Simulation summary

Compound; Symmetry; System; Functional; Remark; Surface energy [J/m²]
MoPt4; I4/m; (100) surface, 6.2 Å film; HSE06; doubtful: it includes the strain energy of another functional's geometry; 2.78
tetragonal Fe₆Co₂N; #139; (101) facet, d_slab = 12.3 Å; MACE-MPA-0 (machine-learned potential); -; 2.46
tetragonal Ag₅F₄Br; #87; (100) facet, d_slab = 3.9 Å; HSEsol; doubtful: it includes the strain energy of another functional's geometry; 0.33
tetragonal TiTa₂NbC₄; #119; (100) facet, d_slab = 4.4 Å; PET-OMat-S (machine-learned potential); -; 1.52
AgCuSb; I4/mmm; (001) surface, 12.6 Å film; r²SCAN; -; 0.45
monoclinic TaTi₂Si₃; #10; (100) facet, d_slab = 5.6 Å; PBEsol; -; 1.94
cubic Cs₂KRhCl₆; #225; (110) facet, d_slab = 14.9 Å; LDA; doubtful: it includes the strain energy of another functional's geometry; 0.24
Rh8Cu; I4/mmm; (100) surface, 8.0 Å film; BLYP; doubtful: it includes the strain energy of another functional's geometry; 1.76
rhombohedral Y₂PdSe; #166; (11-20) facet, d_slab = 7.9 Å; WC; doubtful: it includes the strain energy of another functional's geometry; 1.06
orthorhombic Sr₂Cu; #62; (010) facet, d_slab = 4.3 Å; HISS; doubtful: it includes the strain energy of another functional's geometry; 0.48
orthorhombic TaNbGe; #62; (001) facet, d_slab = 8.4 Å; HSE03; doubtful: it includes the strain energy of another functional's geometry; 2.40
tetragonal Ba₃MgAg₂; #123; (110) facet, d_slab = 5.7 Å; HSE06; doubtful: it includes the strain energy of another functional's geometry; 0.34
tetragonal Zr₂TiNb₂N₅; #107; (110) facet, d_slab = 6.6 Å; PBEsol; doubtful: the cell's symmetry or starting geometry may have kept it from a lower structure; 1.50
ScTa2Ga4; I4/mmm; (101) surface, 4.2 Å film; r²SCAN; -; 1.59
monoclinic CsZnAs; #12; (010) facet, d_slab = 4.2 Å; PET-OMat-S (machine-learned potential); -; 0.36
tetragonal Zr₂Ti₂CrN₅; #139; (110) facet, d_slab = 4.4 Å; r2SCAN+rVV10; doubtful: it includes the strain energy of another functional's geometry; 1.66
tetragonal Ti₂Ag₃; #129; (100) facet, d_slab = 5.0 Å; PBEsol; -; 1.77
elpasolite-type Cs₂NaAlF₆; -; (110) facet, d_slab = 6.1 Å; PBEsol+D3; doubtful: it includes the strain energy of another functional's geometry; 0.58
orthorhombic Hf₃CoGe₂; #62; (001) facet, d_slab = 15.4 Å; r²SCAN; -; 1.92
YCuSb2; P4/nmm; (100) surface, 4.3 Å film; PBEsol; -; 0.88
tetragonal ZrCuSi₂; #129; (100) facet, d_slab = 3.7 Å; PBEsol; -; 1.92
BaAu2GaSi; P4/nmm; (100) surface, 6.8 Å film; PBEsol; -; 0.86
tetragonal TiPdNiAu; #119; (100) facet, d_slab = 11.5 Å; r²SCAN; -; 2.08
monoclinic Ti₅V₃C₂N₂; #8; (010) facet, d_slab = 6.8 Å; r²SCAN; -; 2.46